In1 Mg2 Nb1 O6 (space group R3, #146) (ion: Mn4+) was studied in r2SCAN+U, scaled to measurement, where its energy of Mn⁴⁺'s ²E line from r2SCAN+U equals 1.85 eV.
Within r2SCAN+U, scaled to measurement, scandium aluminate (ScAlO3) (space group R3m, #160) is found to have an energy of Mn⁴⁺'s ²E line from r2SCAN+U of 1.92 eV.
Within r2SCAN+U, scaled to measurement, Al1 In1 Mg1 O4 (space group Imma, #74) is found to have an energy of Mn⁴⁺'s ²E line from r2SCAN+U of 1.85 eV.
Within r2SCAN+U, scaled to measurement, In2TiO5 (space group C2/m) is found to have an energy of Mn⁴⁺'s ²E line from r2SCAN+U of 1.81 eV.
Li1 O6 Sb1 Sr3 (space group R-3c, #167) was studied in r2SCAN+U, scaled to measurement, where its energy of Mn⁴⁺'s ²E line from r2SCAN+U equals 1.83 eV.
Al1 In1 O4 Zn1 (space group P2/m, #10) was studied in r2SCAN+U, scaled to measurement, where its energy of Mn⁴⁺'s ²E line from r2SCAN+U equals 1.90 eV.
rubidium zirconate (Rb2ZrO3) (space group C2/m, #12) was studied in r2SCAN+U, scaled to measurement, where its energy of Mn⁴⁺'s ²E line from r2SCAN+U equals 2.05 eV.
monoclinic indium tantalate was studied in r2SCAN+U, scaled to measurement, where its energy of Mn⁴⁺'s ²E line from r2SCAN+U equals 1.77 eV.
Within r2SCAN+U, scaled to measurement, silver tantalate (AgTaO3) (space group R-3c, #167) (ion: Mn4+) is found to have an energy of Mn⁴⁺'s ²E line from r2SCAN+U of 1.77 eV.